First-principles data

crystal & system & method & remark & Gibbs energy of the reactant complex relative to the separated reactants (25 °C) [kJ/mol] & Gibbs energy of the transition state relative to the separated reactants (Ga-O breaks, 25 °C) [kJ/mol] & Gibbs energy of the product complex relative to the separated reactants (25 °C) [kJ/mol] \\
\hline
the aqueous cleavage of the Ga-O bond of [Ga(OH)3-OSi(OH)3]⁻ (a cluster model of a silicate of Ga) by water & 3 further explicit waters, in pure water, hydrolysis & PBE0-D3(BJ)/SMD//B3LYP-D4 & this method missed its lab check; includes the metal's uptake of water; the metal may hold too few waters; forms with a further bridge, which can be much lower, were left out & -6.6 & 66.2 & 2.2 \\